Formula	Symmetry	Method	Remark	Formation energy per atom [eV atom⁻¹]
Ta2GeSi3	C2	SG4	doubtful: it includes the strain energy of another functional's geometry	-0.54